compound  case  theory  remark  initial-state contribution to the O 1s binding energy shift from the average over O atoms in the defect-free film [eV]  initial-state ΔBE(O 1s) vs. the same atom without the defect [eV]
amorphous form of InGaZnO4  O atom (bonded to 1 In, 1 Ga and 2 Zn; 3.04 Å from the defect) at an O vacancy holding one H (charge -1; as H on metal; the missing O was bonded to 1 In, 1 Ga and 1 Zn; nearest metals In at 1.9 Å, Ga at 2.1 Å, Zn at 2.1 Å, Ga at 2.8 Å and Ga at 3.2 Å)  DFT (r2SCAN)  not checked against measurements; a learned potential made the glass; it may ionize in a larger cell; metals trap two of the electrons, and in HSE06 such forms are almost never as stable as charge +1; without the cell's charged background, about 0.2 eV higher per unit of positive charge; with the core hole its sign may differ  0.15  0.03